Calculated properties

| Crystal | Space group | Case | Theory | Remark | Ga 2p core-level shift relative to the perfect crystal [eV] |
|---|---|---|---|---|---|
| InGaZnO4 | P2/m | N on O's site next to Sn on In's site, Ga and Zn ordered in rows, charge 0, on the O site with 1 Ga at 1.94 Å and 3 In at 2.21 to 2.23 Å and the In site with 6 O at 2.17 to 2.23 Å, atom: Ga with 4 O at 1.90 to 2.25 Å and 1 N at 1.92 Å, 1.9 Å from the defect | PBEsol ΔSCF on r2SCAN geometries | such values missed their lab check, which had only other elements | -0.28 |